DyRu2B (No. 180) by r²SCAN (remark: 4f moments left out) → magnetic moment 0.00 μB/atom
Cu2ZnSiS4 (No. 7) by r2SCAN+rVV10 → magnetic moment 0.00 μB/atom